SnO₂ (space group P4₂/mnm, #136), rutile-type structure, in tension along [100], other stresses relaxed by r²SCAN (remark: past the first instability in r2SCAN) => ΔV/V_0 at 25% tensile strain 7.3 %, ΔV/V_0 at 27.5% tensile strain 8.4 %, ΔV/V_0 at 30% tensile strain 9.6 %, ΔV/V_0 at 32.5% tensile strain 10.9 %, ΔV/V_0 at 35% tensile strain 12.3 %
TaN (space group P-6m2), cleavage through a sheet of Mo on Ta sites in the (10-10) plane, WC-type structure, 2.95 Mo per nm² or 1 per 4 primitive cells of the plane, neutral cell, cut between atomic planes 1.70 Å apart, with N outermost on one side and Ta on the other by r2SCAN+rVV10 on r2SCAN geometries (remark: not checked against measurements; r2SCAN probably overstates the clean faces' magnetism; the clean faces are a reconstruction, which may need heat to form) => E_seg per Mo atom (bulk → relaxed cleavage surface, negative values weaken cohesion) -0.02 eV, relative change in relaxed work of separation with respect to the pure crystal -0.2 %, relaxed W_sep (total for the two surfaces) 4.93 J m⁻²
anatase TiO2 with 1 W for Ti and 2 N for O in 16 formula units, lowest arrangement found, stress-free by GGA-PBEsol (remark: the same calculation in r2SCAN+rVV10 missed its lab check; these methods wrongly put other TiO2 phases below rutile) => energy relative to rutile -59.4 meV per formula unit
SiH₂I adsorbed on the Ni/Si-terminated (111) surface of NiSi precovered with 1.9 dmap per nm², 1.54 nm² cell, dmap: 1-dimethylamino-2-propoxide by optB88-vdW//rev-vdW-DF2 (remark: the same calculation in rev-vdW-DF2 missed its lab check on clean surfaces; the layer has a lower arrangement that the search missed; the clean surface's cell may differ in width) => adsorption energy relative to that on the clean surface (positive = destabilized) -0.12 eV
reaction Rh(acac)(cod)* → Rh(acac)* + cod* on Rh(211) precovered with 11.2 B per nm², 1.78 nm² cell, acac: acetylacetonate, cod: 1,5-cyclooctadiene by harmonic transition-state theory on rev-vdW-DF2 (remark: this method missed its lab check on clean surfaces' barriers; the barrier may be far too high, as the path may not begin at the reactant's lowest pose; DFT didn't follow the whole path; may be too fast, as any rise to the separated fragments isn't counted) => log10 of the reaction probability per incident gas molecule at 300 °C 0.0
a-GaZnO (Ga:Zn = 2:1), H atom (neighbours Ga at 1.55 Å (which has 3 O), Ga at 2.17 Å (4 O); nearest O at 2.42 and 2.63 Å) at an O vacancy with one H 3.4 Å away (charge +1; as H on metal; the missing O was bonded to 2 Ga and 1 Zn; the metals nearest to the vacant site are Ga at 1.7 Å, Ga at 2.0 Å, Zn at 2.1 Å, Ga at 3.3 Å and Zn at 3.4 Å) by LAK on r2SCAN geometries (remark: such values missed their lab check, which had only other elements; a learned potential made the glass) => ²H quadrupole coupling constant C_Q 0.077 MHz, η_Q 0.16
In-Ga-Zn oxide (amorphous, 1:3:2 metal atomic ratio), O atom (bonded to 1 In and 2 Ga; 3.64 Å from the defect) at interstitial H (charge +1; as a hydroxyl; nearest metals Ga at 2.3 Å, Ga at 2.4 Å, Zn at 2.5 Å, Zn at 2.9 Å and Ga at 3.1 Å) by LAK on r2SCAN geometries (remark: such values missed their lab check; a learned potential made the glass; includes a lasting rearrangement of the glass) => C_Q(¹⁷O) 2.73 MHz
reaction CH₂CCH* → CH₂C* + CH* on Mo/Si-terminated tetragonal MoSi₂(110) by harmonic transition-state theory on rev-vdW-DF2 (remark: this method missed its lab check on barriers) => 200 °C forward rate constant, log10(k/s⁻¹) 0.0, 300 °C forward rate constant, log10(k/s⁻¹) 2.5, 400 °C forward rate constant, log10(k/s⁻¹) 4.3, 300 °C reverse rate constant per site at unit coverages, log10(k/s⁻¹) -5.6
cubic Y2O3 (space group Ia-3), Ge on Y's site next to N on O's site, in its lowest form at each charge by DD-r2SCAN (remark: not checked against measurements) => (1+/0) CTL above the VBM 2.92 eV, pressure coefficient of the energy separation from the VBM up to the (+1/0) level -7 meV/GPa, linear pressure coefficient of E_CBM − ε(+1/0) 36 meV/GPa
theta-Al₂O₃, v_O-Si_Al pair, charge -1, at a 3-fold site of O, C1 symmetry, atom: the defect's Si, with 3 O and 1 Al as neighbours by r²SCAN => highest local vibrational mode (LVM) frequency with only this atom allowed to move 510 cm^-1, Einstein wavenumber along the intermediate principal axis (all other atoms fixed) 494 cm^-1, ν̃_E (softest axis, all other atoms fixed) 402 cm^-1
GaS monolayer on a polar CuBiP₂S₆ monolayer, √3×√3 on 1×1 cells, rotated by 30°, the polar layer strained to fit, the polar layer's dipole away from GaS, which lies on its side without the Cu by optB86b-vdW (remark: not checked against measurements; this method probably binds layers somewhat too strongly) => interlayer binding energy 19.41 meV/Å^2
gas-phase dissociative ionization e⁻ + GaMe2(OAc) → GaMe2 + OAc⁺ (rearranged) + 2 e⁻ by CCSD(T)//ωB97X-D3(BJ) (remark: not checked against measurements) => thermodynamic threshold energy at 0 K 12.82 eV